DFT results

An ordered monolayer of the sulfonic acid C10H5F17O3S (R-SO3H → RSO3* + ½ H2, R = 1H,1H,2H,2H-perfluorodecyl) on adsorbate-free Ru(0001) surface (1-molecule cell, 2.65 molecules/nm²) was studied in rev-vdW-DF2, where its number of gauche bonds in the tails equals 0 per cell, its mean number of bonds to the surface equals 3 per molecule and its mean bond length from the molecule's O to the surface's Ru equals 2.23 Å.

Within DFT (LDA), 1L SnGeTe₂ (SnS-type, Ge/Te upper sublayer, Sn/Te lower sublayer) with a neutral 180° domain wall (started on a row with a lower metal, two walls per 10 cells) (remark: not checked against measurements; the wall may be at a saddle, and functionals differ widely) is found to have a wall energy (negative if stripes are preferred) of 19.45 meV/Å, a wall width (from the steepest gradient between rows) of 11.0 Å and a peak polar displacement between the walls as a share of the uniform layer's of 0.93.

the SiH₂CH₃–H bond-breaking step SiH₃CH₃* → SiH₂CH₃* + H* on Si-terminated t-MoSi₂(112) with 6.5 CH₃ nm⁻² preadsorbed (lateral cell area: 1.24 nm²) was studied in harmonic transition-state theory on optB88-vdW//rev-vdW-DF2 (remark: the same calculation in rev-vdW-DF2 missed its lab check on clean surfaces' barriers; the layer has a lower arrangement that the search missed; the barrier may be far too high, as the path may not begin at the reactant's lowest pose; the surface itself rearranges; counts from the reactant's rearranged layer; the top may be too high, as its layer is in a higher form than the reactant's; may include a further rebuilding of the surface; the barrier may be far too high, as the top wasn't joined to the reactant; no saddle, as the path falls straight to the products), where its log10 of the reaction probability per collision from the gas (300 °C, if the layer doesn't block it) equals -8.1.

Within rev-vdW-DF2//r²SCAN+rVV10, the reaction O-H* + ZnMe2 → O-ZnMe* + CH4 (first ligand exchange) on (101) face of α-cristobalite (SiO₂) bearing 4.9 single silanols (≡Si–OH) per square nanometre (lateral cell size 1.63 nm²) (remark: not checked against measurements) is found to have an adsorption energy before reaction (negative if bound) of -0.39 eV, a reaction energy (from the separated reactants to the separated products) of -1.17 eV, a reaction energy (from the separated reactants to the adsorbed products, before desorption) of -1.28 eV and a desorption energy of the gaseous product of 0.11 eV.

Within LAK with a full core hole on r²SCAN geometries, an O atom (neighbours Ga at 1.88 Å (which has 3 O), In at 2.05 Å (5 O), In at 2.18 Å (6 O); 2.96 Å from the defect) at an O vacancy (charge 0; the missing O was bonded to 1 In, 1 Ga and 1 Zn; nearest metals Ga at 1.4 Å, Zn at 1.6 Å, In at 2.1 Å, Zn at 3.3 Å and Zn at 3.4 Å) in a-InGaZnO (In:Ga:Zn = 5:1:3) (broadening of 1 eV, energy axis shifted so the ZnO peak matches experiment) (remark: not checked against measurements; a learned potential made the glass) is found to have a peak cross-section of the O K-edge absorption (1st of 3 peaks) of 0.84 Mb, a peak cross-section of the O K-edge absorption (2nd of 3 peaks) of 0.88 Mb and a peak cross-section of the O K-edge absorption (3rd of 3 peaks) of 0.31 Mb.

An O atom (bonded to 2 In and 2 Ga; 3.23 Å from the defect) at an O vacancy (charge 0; the missing O was bonded to 1 In, 2 Ga and 1 Zn; nearest metals Ga at 1.8 Å, In at 1.8 Å, Zn at 2.5 Å, Ga at 2.5 Å and Ga at 3.5 Å) in a-InGaZnO (In:Ga:Zn = 3:2:1) was studied in HSE06 on r²SCAN geometries (remark: such values missed their lab check; a learned potential made the glass), where its quadrupole coupling C_Q of ¹⁷O equals 3.07 MHz.

Within DFT-PBEsol, (Al, F)-codoped Hf₀.₅Zr₀.₅O₂ in the antipolar Pbca structure (6.25% cation and 3.12% anion substitution, respectively) (σ = 0, single SQS configuration, Hf₁₅Zr₁₅Al₂O₆₂F₂) (remark: not checked against measurements) is found to have an energy relative to the polar Pca21 phase of 1.1 meV per formula unit.

Within DFT-r2SCAN, polar orthorhombic (Pca21) HfO2 with La on 6.25% of the cation sites and compensating vacancies on 1.56% of the O sites ((001) film at -3% biaxial strain, one quasi-random Hf30La2O63 cell, uniform polarization reversal through the tetragonal structure) (remark: not checked against measurements; the tetragonal structure is distorted) is found to have a switching barrier of 82.6 meV per formula unit, an energy of the reversed state relative to the start, with the dopants left in place of 56.7 meV per formula unit and a spontaneous polarization (half the charge switched along c) of 55.0 μC/cm².

Within DFT-r2SCAN, an O atom (bonded to 2 In and 2 Zn; 3.07 Å from the defect) at an O vacancy holding two H (charge 0; as two H on metals; the missing O was bonded to 1 In, 1 Ga and 2 Zn; nearest metals Ga at 1.8 Å, Zn at 2.1 Å, In at 2.4 Å, Zn at 2.6 Å and Ga at 3.3 Å) in a-InGaZnO (In:Ga:Zn = 1:1:4) (remark: such values missed their lab check; a learned potential made the glass; the sign means little, as η is near 1) is found to have a quadrupole coupling C_Q of ¹⁷O of 2.40 MHz and a field-gradient asymmetry η of 0.93.

Within DFT-HSE06, F on P's site in Ga3AlP4 (P-43m) (an ordered alloy, with the pure elements as reservoirs) (remark: not checked against measurements) is found to have a formation energy with Fermi level in mid gap of -0.88 eV, a most stable charge with Fermi level in mid gap of 0.00 e, a formation energy with Fermi level at valence band top (charge +2) of -2.88 eV, a formation energy with Fermi level at valence band top (charge 0) of -0.88 eV and a formation energy with Fermi level at valence band top (charge -2) of 3.38 eV.

diffusion of the W self-interstitial along the (103)[010] symmetric tilt grain boundary in C11b WSi2 was studied in RPBE (remark: not checked against measurements), where its segregation energy from the same defect in bulk WSi2 (negative if bound) equals -3.22 eV.

An N vacancy (charge 0; spin moment 1 μB; 6.2 Å into the GaN from the interface at the N face (000-1) of GaN; nearest its centre are Ga at 1.9 Å, Ga at 1.9 Å and Ga at 1.9 Å) in a stack of pseudomorphic Al0.25Ga0.75N on GaN(0001) was studied in PBEsol on HSE06 geometries (remark: atoms' shifts narrowly missed their lab check; one small model of the interface; the alloy is an ordered stand-in), where its initial-state Ga 2p binding-energy shift caused by the defect (mean over 4 atoms 1.9 Å from the defect's centre) equals 0.36 eV, its initial-state N 1s binding-energy shift caused by the defect (mean over 5 atoms 3.1 Å from the defect's centre) equals 0.15 eV, its initial-state N 1s binding-energy shift caused by the defect (mean over 6 atoms 3.2 Å from the defect's centre) equals 0.02 eV, its initial-state Ga 2p binding-energy shift caused by the defect (one atom 3.2 Å from the defect's centre) equals -0.01 eV and its initial-state N 1s binding-energy shift caused by the defect (one atom 3.3 Å from the defect's centre) equals -0.02 eV.